Within DFT (r2SCAN), Ga on In's site near the interface of amorphous HfO2 on amorphous In2O3 (3.1 Å into the amorphous In2O3 from interface 1) (remark: one site in one model; a metastable level in HSE06; the glass itself may hold the carrier; the same calculation in HSE06 missed its lab check) is found to have an ε(+2/+1) − E_VBM, a-In2O3 of 1.11 eV and an ε(+1/0) − E_VBM, a-In2O3 of 0.44 eV.